Simulation summary

We ran r2SCAN on the (O_i + O_i) complex in baddeleyite (zirconium(IV) oxide) (charge +2, atom: Zr with 8 O at 2.08 to 2.35 Å, 2.2 Å from the defect) and found that its net Bader charge on Zr in the ground state is 2.66 e and its Zr Bader charge variation ΔQ with respect to the perfect lattice is 0.00 e.

When the (Vac_O + Vac_O) complex in hafnium zirconate (space group Pc) (polar orthorhombic phase, Hf and Zr in alternate (001) planes, charge -2, on the O site with 2 Hf at 2.04 to 2.13 Å and 1 Zr at 2.17 Å and the O site with 2 Hf at 2.13 to 2.25 Å and 2 Zr at 2.13 to 2.26 Å, atom: Zr with 7 O at 2.05 to 2.82 Å, 1.7 Å from the defect) is calculated with r2SCAN (remark: the vacancy's electrons may be shared out unevenly), the net Bader charge on Zr in the ground state is 1.77 e.

When a Zr atom (in Cl3H2HfO3Zr; bonded to 2 O and 3 Cl) of the adsorbed product of the step Hf-O-H* + ZrCl4 → Hf-O-ZrCl3* + HCl (earlier: HfCl4 binds at O-H and loses Cl as HCl, then H2O replaces the grafted group's Cl with OH, releasing HCl (three times)) on α-cristobalite SiO2(101) with 4.9 Q³ silanols/nm² (surface coverage 0.61 nm⁻²) is calculated with r2SCAN on r2SCAN+rVV10 geometries (remark: the product may have lower forms), the net Bader charge of the zirconium atom in the ground state is 2.46 e, the Q_Bader of Zr (final state, incl. core-hole charge) is 2.43 e and the Bader electrons gained by the adsorbate upon core-hole creation (overestimates the charge transfer) is 0.11.